Computed values

| Formula | Symmetry | Functional | Formation energy [eV/atom] |
|---|---|---|---|
| Ti2GaN | P6_3/mmc | r²SCAN+rVV10 | -1.37 |